{"compound": "Hf2Ta4N3", "space_group": "P4_2/mnm", "method": "DFT-r2SCAN", "epitaxial strain on diamond(001) (best symmetry-preserving lattice match) [%]": 2.8, "smallest supercell area lattice-matched to diamond(001) within 2% [Å²]": 108, "misfit strain for the best simple symmetry-preserving match to diamond(001) [%]": 2.8, "ε_misfit (best simple match on diamond(001)) [%]": 2.8}